Computed values

- theta-alumina, missing Al atom (V_Al), charge -1, spin 1, on the Al site with 4 O at a mean 1.77 Å, about C2h symmetry, nucleus: Al with 4 O at 1.75 to 1.80 Å, 3.12 Å from the atom with the most spin, mean of 4 alike: PBEsol on HSE06 geometries ²⁷Al nuclear quadrupole coupling constant (NQCC) 5.72 MHz, Voronoi spin population of the atom -0.001 electrons
- wurtzite AlN [P63mc], O on N's site next to a vacancy of Al, charge 0, spin 1, about Cs symmetry, nucleus: Al with 4 N at 1.88 to 1.89 Å, 1.88 Å from the atom with the most spin, mean of 2 alike: r2SCAN on HSE06 geometries ²⁷Al nuclear quadrupole coupling constant (NQCC) 2.85 MHz, Voronoi spin population of the atom 0.002 electrons
- alpha-quartz silica [P3_221], Al–N complex (Al_Si–N_O), charge 0, spin 1, about C1 symmetry, nucleus: Al with 3 O at 1.69 to 1.70 Å and 1 N at 1.93 Å, part of the defect, 1.93 Å from the atom with the most spin: r2SCAN on HSE06 geometries ²⁷Al nuclear quadrupole coupling constant (NQCC) 15.4 MHz, Voronoi spin population of the atom -0.008 electrons
- diamond (carbon), Al at a substitutional site (Al_C), charge 0, spin 1/2, about C3v symmetry, nucleus: Al with 4 C at 1.77 to 1.84 Å, part of the defect, 1.84 Å from the atom with the most spin: HSE06 ²⁷Al nuclear quadrupole coupling constant (NQCC) 22.4 MHz, η 0.00, Voronoi spin population of the atom 0.063 electrons, atomic s spin population ρ_s (PAW sphere) -0.003 electrons, atomic p spin population ρ_p (PAW sphere) 0.057 electrons, atomic d spin population ρ_d (PAW sphere) 0.026 electrons
- diamond cubic Si [Fd-3m], Al on Si's site next to B on Si's site, charge -1, spin 1/2, about C3v symmetry, nucleus: Al with 1 B at 2.28 Å and 3 Si at 2.46 Å, part of the defect, 2.28 Å from the atom with the most spin: DD-PBE0 on HSE06 geometries (remark: probably depends on the cell's size) ²⁷Al nuclear quadrupole coupling constant (NQCC) 2.16 MHz, Voronoi spin population of the atom 0.078 electrons
- wurtzite zinc oxide, Al–vacancy complex (Al_Zn–V_Zn), charge 0, spin 1/2, about C1 symmetry, nucleus: Al with 4 O at 1.73 to 1.80 Å, part of the defect, 5.26 Å from the atom with the most spin: HSE06 ²⁷Al nuclear quadrupole coupling constant (NQCC) -6.19 MHz, η 0.12, Voronoi spin population of the atom 0.000 electrons
- 4H-SiC [P63mc], Al on Si's site next to interstitial H, 4H polytype, charge -1, spin 1/2, on the quasi-cubic site of Si, about Cs symmetry, nucleus: Al with 4 C at 1.97 to 1.99 Å, part of the defect, 2.38 Å from the atom with the most spin: DD-PBE0 on HSE06 geometries (remark: this charge is never the stable one) ²⁷Al nuclear quadrupole coupling constant (NQCC) -1.25 MHz, Voronoi spin population of the atom 0.008 electrons
- beta-gallium oxide, Al–vacancy complex (Al_Ga–V_Ga), charge -1, spin 1, on the Ga site with 4 O at a mean 1.84 Å and the Ga site with 4 O at a mean 1.84 Å, about C2h symmetry, nucleus: Al with 6 O at 1.91 to 1.98 Å, part of the defect, 3.73 Å from the atom with the most spin: r2SCAN on HSE06 geometries ²⁷Al nuclear quadrupole coupling constant (NQCC) 5.64 MHz, Voronoi spin population of the atom -0.001 electrons
- InGaZnO4 [P2/m], Al on Ga's site next to interstitial F, Ga and Zn ordered in rows, charge 0, spin 1/2, about C1 symmetry, nucleus: Al with 1 F at 1.78 Å and 5 O at 1.83 to 2.07 Å, part of the defect, 2.07 Å from the atom with the most spin: HSE06 ²⁷Al nuclear quadrupole coupling constant (NQCC) -8.46 MHz, η 0.58, Voronoi spin population of the atom -0.003 electrons, atomic s spin population ρ_s (PAW sphere) -0.001 electrons, atomic p spin population ρ_p (PAW sphere) -0.002 electrons